First-principles data

Calculations on the (100) surface of Hf2Nb3TiC6 (C2/m) (14.3 Å film) with HSE06 hybrid DFT yield a vacuum work function of 3.47 eV.
With vdW-DF2, we obtain for La4Cu2O (I4/mmm) an electronic density of states near the Fermi level (within about 0.2 eV) of 0.873 states/eV per atom.
With r2SCAN meta-GGA, we obtain for a neutral V_Pd center (next to 2 Al and 10 Pd) in Pd7Al (Fm-3m) (32-atom cell, Al-rich) a formation enthalpy of 0.93 eV.
Calculations on the (110) face of Ga2GeSe (I-42d) (8.1 Å film) with HISS yield an electron affinity χ of 3.74 eV.
With PET-OMAD-S (machine-learned potential), we obtain for a neutral V_Hf center in Hf2Cr3Ir (P6_3/mmc) (36-atom cell, from the pure elements) a formation enthalpy of 3.77 eV.
Calculations on the (110) face of Ti2CoCu (Fm-3m) (4.2 Å film) with r2SCAN meta-GGA yield a mean nearest-neighbor separation of 2.344 Å, a film thickness t from the outermost nuclear positions of 2.194 Å and a shortest interatomic contact of 2.278 Å.
With vdW-DF-cx, we obtain for a neutral V_La center in La2NiIn10 (I4/mmm) (26-atom cell) (remark: doubtful) an electronic density of states near the Fermi level (within about 0.4 eV) of 0.352 states/eV per atom.
Calculations on a (100) film of HfGeTe (about 10 Å thick, with Si for the outermost Ge) with vdW-DF3-opt2 yield a theoretical band gap of 0.00 eV.
Calculations on a neutral V_Y center in FrY2F7 (Cmmm) (30-atom cell) with DFT (PBEsol) yield a total magnetic moment per cell of 3 Bohr magnetons and a maximum local spin moment of 0.477 Bohr magnetons.
With r2SCAN meta-GGA, we obtain for a neutral V_F center in FeZrF6 (Fm-3m) (32-atom cell, from the pure elements) (remark: doubtful: the run may have ended in a false, metastable or unconverged electronic or spin state) a formation enthalpy of 5.21 eV.
With PET-OMAD-S (machine-learned potential), we obtain for the (110) face of Hf3CuC (Cmcm) (12.6 Å film) a surface energy σ of 2.23 J m-2.
With r2SCAN meta-GGA, we obtain for the (100) face of Pd5Sn (C2/m) (4.1 Å film) a theoretical band gap of 0.00 eV.
With r²SCAN+rVV10, we obtain for an Ir_Fe center in LiLa2FeO6 (R-3) (1 in 4) (remark: not the ground state) an energy of substitution of 2.30 eV.
With r2SCAN meta-GGA, we obtain for a neutral La_In center in La6In2O (Fm-3m) (36-atom cell) an electronic density of states near the Fermi level (within about 0.4 eV) of 1.101 states/eV per atom.
With r²SCAN+D3(BJ), we obtain for a neutral Cd_Zn center in ordered Cd0.75Zn0.25Te (Pm) (32-atom cell, from the pure elements) (remark: doubtful: it includes the strain energy of another functional's geometry) a formation enthalpy of -0.14 eV.
Calculations on the (311) face of trinickel silicide (Ni3Si) (Pm-3m) (5.2 Å film) with r²SCAN+rVV10 yield a vacuum work function of 4.72 eV.